Computed values

| Compound | Symmetry | System | Functional | Remark | Result |
|---|---|---|---|---|---|
| a single Ta adatom on Pt(111) under 1.5% of biaxial compression | - | - | r2SCAN+rVV10 | the program warned about an electronic state | minimum adatom–Pt distance at the TS of the lowest-barrier hop 2.33 Å; perpendicular height at the transition state for the most favourable hop, referenced to the clean surface's highest atom 1.70 Å; Bader charge at the transition state for the most favourable hop 1.46 e; magnitude of the adatom's Hirshfeld magnetic moment (spin only) at the easiest hop's transition state 0.00 μ_B |
| HfO2:(La,Ta) in the polar Pca2₁ phase, on 6.25% and 6.25% of cation sites respectively | - | (001) film, 0% biaxial strain, Hf28La2Ta2O64 SQS cell, homogeneous polarization switching via Pbcm with O crossing the cation planes | r2SCAN+rVV10 | not checked against measurements | energy barrier for polarization reversal 154.3 meV per formula unit; reaction energy of polarization switching, E_final − E_initial, without dopant rearrangement 0.4 meV per formula unit; spontaneous polarization Ps (half the switched charge along c) 68.7 μC/cm2 |
| amorphous LaAlO3 | - | one H2O molecule, at one cell's lowest site, centred 2.4 Å from the nearest atom of the undisturbed glass, closest contact H to O 1.48 Å, at rest | r2SCAN+rVV10 | a learned potential made the glass; for the intact gas, which may also react with the glass | 7th highest harmonic frequency from the guest-only partial Hessian 420 1/cm; 8th highest harmonic frequency from the guest-only partial Hessian 320 1/cm; 9th highest harmonic frequency from the guest-only partial Hessian 290 1/cm |
| a-GaZnO (Ga:Zn = 2:1) | - | Ga atom (bonded to 4 O; 3.14 Å from the defect) at interstitial H (charge -1; as a hydroxyl; nearest metals Zn at 2.3 Å, Ga at 2.5 Å, Ga at 3.1 Å, Zn at 3.4 Å and Ga at 3.4 Å) | HSE06 on r2SCAN geometries | such values missed their lab check; a learned potential made the glass; metals trap two of the electrons | C_Q(⁷¹Ga) -19.7 MHz |
| chemisorbed C on ferromagnetic Ni(111) | - | C at 2.1 at./nm², strongest binding site | BEEF-vdW on rescaled rev-vdW-DF2 geometries | the same calculation in rev-vdW-DF2 missed its lab check on pure metals | reaction energy ΔE for CH4(g) + * → C* + 2 H2(g) (negative if exothermic) 2.22 eV |
| a-InGaO (In:Ga = 2:1) | - | Ga atom (neighbours O at 1.80, 1.84, 1.85 and 1.97 Å; nearest metal In at 3.10 Å), defect-free, melt-quenched sample 5 | r²SCAN | not checked against measurements; a learned potential made the glass | initial-state gallium 1s core-electron binding energy minus its mean value in the film without defects 0.02 eV |
| the reaction Al(CH3)2Cl* → Al(CH3)Cl* + CH3* on Al/Co-terminated CoAl(110) precovered with 3.3 CH2CHCH2 per nm² | - | 0.91 nm² cell | rev-vdW-DF2 | the barrier may be too high, as the path starts above the reactants' lowest state; the saddle has no imaginary mode on a rigid slab | transition-state Al–C bond length for the bond being broken 3.10 Å; Q_ads^TS (Bader, net) 0.19 e; ΔZPE‡ (forward) 0.02 eV |
| 4H-SiC | P6_3mc | F_{i}–P_{Si} center, 4H polytype, charge +1, spin 1/2, on the quasi-cubic site of Si, about C1 symmetry, nucleus: F with 1 Si at 1.64 Å, part of the defect, 2.02 Å from the atom with the most spin | DD-PBE0 on HSE06 geometries | this charge is never the stable one | a_iso(¹⁹F) 683 MHz; anisotropic hf coupling A_aniso of ¹⁹F (A∥ = A_iso + 2A_aniso) 153 MHz; atomic spin population (Voronoi partitioning) 0.088 electrons |
| adsorbed ScBr3 on Al3Sc(111) (mixed Al/Sc termination, C2H5 precoverage 5.2 nm⁻²) | - | slab area 1.16 × 10⁻¹⁴ cm² per cell | rev-vdW-DF2 | this method missed its lab check on clean surfaces | surface binding energy of the adsorbate, Eb (negative if bound) -1.35 eV |
| WC | P-6m2 | structure type WC, shear plane (0001), shear direction [1-100], constant 8 GPa confining pressure, otherwise relaxed, stress and strain zeroed after hydrostatic loading | r²SCAN | - | volumetric strain at a shear strain of 15.7% 1.7 %; volumetric strain at a shear strain of 17.5% 2.1 %; volumetric strain at a shear strain of 21% 3.0 % |
| C migration in bulk Mo | - | - | r²SCAN | this method missed its lab check | hopping barrier of interstitial C 1.32 eV |
| perovskite BaZrO3 with 1 Si for Zr in 8 formula units | - | stress-free, space group P1, pseudocubic axes a ≤ b ≤ c | LDA | the same calculation in r2SCAN+rVV10 missed its lab check; functionals disagree on how polar it is | soft-mode frequency along the a axis 38 1/cm; soft-mode frequency along the b axis 31 1/cm; soft-mode frequency along the c axis 30 1/cm; ratio of the soft-mode dielectric strength to the ionic permittivity along a 0.28; proportion of the ionic dielectric response along b arising from the soft phonon 0.74; soft-mode fraction of the ionic dielectric constant along c 0.73 |
| monoclinic ZrO2 | P2_1/c | Ta_{Zr}–Ca_{Zr} center, charge -1, atom: Ta with 7 O at 1.86 to 2.26 Å, part of the defect | PBEsol ΔSCF on r2SCAN geometries | such values missed their lab check, which had only other elements; the frozen core may make Ta's shifts 10 to 20% too large | Ta 4f core-level shift with respect to Ta_Zr in the +1 charge state -0.45 eV |
| the reactant complex of the gas-phase protolysis NbH3Cp2 + HCOOH → NbH3(HCOO)Cp + CpH | - | singlet | ωB97X-D3(BJ) | - | niobium–carbon distance for the bond that the reaction cleaves 2.37 Å; bond order (Mayer) of the Nb–C bond broken on going from reactants to products 2.08; hydrogen–oxygen distance for the bond that the reaction cleaves 1.00 Å; bond order (Mayer) of the H–O bond broken on going from reactants to products 0.86; Nb–O separation for the bond created by the reaction 3.95 Å; Mayer bond order of the Nb–O bond formed in the reaction 0.00 |
| amorphous 1:2:1 indium-gallium-zinc oxide | - | Ga atom (bonded to 4 O; 3.04 Å from the defect) at an O vacancy holding one H (charge +1; as H on metal; the missing O was bonded to 1 In and 2 Ga; nearest metals Ga at 1.7 Å, In at 2.7 Å, Ga at 2.9 Å, Ga at 3.0 Å and Zn at 3.1 Å) | LAK on r2SCAN geometries | such values missed their lab check; a learned potential made the glass | C_Q(⁷¹Ga) 18.8 MHz |
| 2H-MoS2 | P63/mmc | O on S's site next to Ti on Mo's site, 2H polytype, at the measured lattice, charge -2, atom: Mo with 1 O at 2.06 Å and 5 S at 2.39 to 2.41 Å, 2.1 Å from the defect | HSE06 ΔSCF on r2SCAN geometries | such values missed their lab check, which had only other elements | Mo 3d core-level binding energy shift from the defect-free crystal -0.79 eV |
| Ti | P6_3/mmc | Ru diffusion via vacancies, on the Ti sublattice, in a pair with one Ti vacancy | r²SCAN | not checked against measurements; a lower path may be missing | in-plane migration barrier, (001) plane 0.74 eV; E_saddle,max (solute hops) − E_min (solute–vacancy pair) 0.74 eV |
| amorphous In-Zn oxide (In:Zn = 1:2) | - | O atom (bonded to 1 In and 3 Zn; 3.76 Å from the defect) (the lower in shift of 2 such) at an O vacancy (charge 0; the missing O was bonded to 1 In and 3 Zn; nearest metals Zn at 1.7 Å, In at 2.4 Å, Zn at 2.4 Å, Zn at 2.7 Å and Zn at 3.0 Å) | r²SCAN | not checked against measurements; a learned potential made the glass; with the core hole its sign may differ | initial-state oxygen 1s core-electron binding energy minus its mean value in the film without defects 0.49 eV; O 1s BE shift (initial state only, same atom, defective minus pristine) 0.07 eV |
| reaction chd* → cyclo[CH2CHCHCHCHCH]* + H* on Ru(0001) precovered with 0.6 cymene per nm² | - | 1.59 nm² cell, chd: 1,3-cyclohexadiene, cymene: p-cymene | harmonic transition-state theory on RPBE//rev-vdW-DF2 | any barrier to entering the layer is left out; may be too fast, as any rise to the separated fragments isn't counted | log10 of the reactive sticking coefficient at 300 °C, neglecting site blocking by the layer -1.9 |
| clean InAs(110) | - | reaction Zn(CH3)2(g) → ZnCH3* + CH3* (dissociative adsorption; ZnCH3 goes to the As atom and CH3 to the In atom) at two bonded surface atoms (bare In and bare As), 1.57 nm² cell | RPBE//r2SCAN+rVV10 | r2SCAN+rVV10 missed its lab check on barriers | forward reaction barrier from the adsorbed state 0.14 eV; energy of the transition state above the separated reactants 0.48 eV; energy barrier of the reverse step 0.62 eV; ΔE‡_overall, largest rise from any state to a subsequent one 0.48 eV |
| an O vacancy near the interface of HfO2 on GaAs(110) | - | 3.2 Å into the amorphous HfO2 from interface 1, the upper (110) face of GaAs against HfO2, at a site bonded to 4 Hf | r²SCAN | one site in one model; a lower structure may be missing; the same calculation in HSE06 missed its lab check | trap energy ET − EV for the +2/+1 transition, with respect to the GaAs valence band 0.12 eV |
| Al-doped monoclinic Hf0.25Zr0.75O2 (P21/c) with Al on 12.5% of cation sites and charge-compensating vacancies on 3.12% of O sites | - | cell and ions relaxed to zero stress, single Zr21Hf7Al4O62 SQS cell | r2SCAN+rVV10 | not checked against measurements | pseudocubic lattice parameter, shortest axis 5.044 Å; intermediate pseudocubic lattice constant 5.178 Å; longest pseudocubic lattice constant 5.216 Å |
| clean α-Al2O3(0001) | - | Ti atom (bonded to 4 F, and to 3 O of the surface) of intact adsorbed TiF4, surface coverage 0.73 nm⁻² | PBEsol ΔSCF on r2SCAN+rVV10 geometries | not checked against measurements; partly dissociated, with a bond stretched by over 18%; less sure, as electrons probably drifted into a level that the hole pulls down; less sure for a transition metal in a compound | shift in Ti 2p3/2 core ionisation energy relative to titanium attached to 4 F in TiF4 gas -2.99 eV |
| single iridium atom substituted into the copper lattice 2.5 Å beneath the (110) face | - | - | RPBE on rescaled rev-vdW-DF2 geometries | the same calculation in rev-vdW-DF2 missed its lab check on pure metals | E_sub (Ir replacing Cu, solid Ir and Cu as references) 0.41 eV; energy of the impurity at this site relative to the same kind of site 3.7 Å deep (negative means more stable here) 0.22 eV |